DFT results

With r²SCAN ΔSCF on r²SCAN+rVV10 geometries, we obtain for a C atom (bonded to 3 H and C; the higher in binding energy of 2 such) of intact adsorbed iPrOH on amorphous HfO2 with 6.7 OH per nm² (coverage 0.84 per nm²) (remark: not checked against measurements; one small patch, and a learned potential made the glass) a core-level C 1s binding-energy shift (relative to C bonded to 3 H and C in gaseous iPrOH) of -0.85 eV, an initial-state part of the C 1s shift (relative to C bonded to 3 H and C in gaseous iPrOH) of 0.41 eV and a final-state (screening) part of the C 1s shift (relative to C bonded to 3 H and C in gaseous iPrOH) of -1.26 eV.
Calculations on a C atom (in C6H15O3Si; bonded to 2 H, O and C; one of 3 alike) of the adsorbed product of the step O-H* + Si(OEt)4 → O-Si(OEt)3* + EtOH on hydroxylated alpha-phase Al$_{2}$O$_{3}$ (0001) with 15.3 × 10¹⁴ bridging OH groups per cm² (coverage 0.73 per nm²) with HSE06 ΔSCF on r²SCAN+rVV10 geometries (remark: not checked against measurements; the product may have lower forms) yield a core-level C 1s binding-energy shift (relative to C bonded to 2 H, O and C in gaseous Si(OEt)4) of -0.68 eV.
With HSE06 ΔSCF on r²SCAN+rVV10 geometries, we obtain for a C atom (in a molecule with no bond to the surface; bonded to H, C and 2 Co) of intact adsorbed dicobalt hexacarbonyl tert-butylacetylene on non-crystalline SiO$_{2}$ carrying 4.1 OH per nm² of surface (coverage 0.69 per nm²) (remark: not checked against measurements; one small patch, and a learned potential made the glass; the surface is metastable, as it has a lower form) a core-level C 1s binding-energy shift (relative to C bonded to H, C and 2 Co in gaseous CCTBA) of -0.60 eV.
Calculations on a C atom (bonded to 3 H and C; 5.5 Å above the adsorbate-free surface's top heavy atom; one of 3 alike) of intact adsorbed Si(OEt)4 on (2×2)-O/Ru(0001) (0.25 ML, hcp hollow) (coverage 0.99 per nm²) with r²SCAN ΔSCF on r²SCAN+rVV10 geometries (remark: not checked against measurements; the hole is probably overscreened in this small cell; a charge-transfer final state, so the main line may lie higher) yield a core-level C 1s binding-energy shift (relative to C bonded to 3 H and C in gaseous Si(OEt)4, after adding the adsorbate-free surface's work function) of 1.16 eV and a final-state (screening) part of the C 1s shift (relative to C bonded to 3 H and C in gaseous Si(OEt)4, after adding the adsorbate-free surface's work function) of -0.60 eV.
With PBEsol ΔSCF on r²SCAN+rVV10 geometries, we obtain for a C atom (bonded to 3 H and C; one of 8 alike) of intact adsorbed Hf(OiPr)4 on Si$_{3}$N$_{4}$(0001) (β phase, NH$_{2}$: 6.0 nm⁻², NH: 6.0 nm⁻²) (coverage 0.67 per nm²) (remark: not checked against measurements) a core-level C 1s binding-energy shift (relative to C bonded to 3 H and C in gaseous Hf(OiPr)4) of -0.97 eV.
Calculations on a C atom (in CH3; bonded to 3 H, and to Si of the surface) of reacted InMe3 (split into C2H6FIn (with F from the slab, with no bond to the surface) and CH3 (on Si)) on 2×1-reconstructed Si(100) slab with both atoms of every dimer singly F-terminated (coverage 0.85 per nm²) with HSE06 ΔSCF on r²SCAN+rVV10 geometries (remark: not checked against measurements; other products may be lower) yield a core-level C 1s binding-energy shift (relative to C bonded to 3 H and In in gaseous InMe3) of 0.78 eV.
With r²SCAN ΔSCF on r²SCAN+rVV10 geometries, we obtain for a C atom (bonded to O and Ir of the surface) of reacted CF (split into CO (with O from the slab, on Ir) and F (on Ir)) on (111) surface of iridium with 25% of its fcc hollows occupied by oxygen in a 2×2 superstructure (coverage 0.98 per nm²) (remark: not checked against measurements; other products may be lower) a core-level C 1s binding-energy shift (relative to C bonded to 4 H in gaseous CH4, after adding the adsorbate-free surface's work function) of 0.89 eV, an initial-state part of the C 1s shift (relative to C bonded to 4 H in gaseous CH4, after adding the adsorbate-free surface's work function) of 4.75 eV and a final-state (screening) part of the C 1s shift (relative to C bonded to 4 H in gaseous CH4, after adding the adsorbate-free surface's work function) of -3.86 eV.
With PBEsol ΔSCF on r²SCAN+rVV10 geometries, we obtain for a C atom (in C2H6N; bonded to 3 H and N; one of 2 alike) of the adsorbed product of the step SiMe3* → SiMe2* + Me* (earlier: SiMe3(NMe2) dissociates at its bond to NMe2) on Mo(110) (clean surface) (coverage 0.89 per nm²) (remark: not checked against measurements; the product may have lower forms) a core-level C 1s binding-energy shift (relative to C bonded to 3 H and N in gaseous SiMe3(NMe2), after adding the adsorbate-free surface's work function) of -1.07 eV.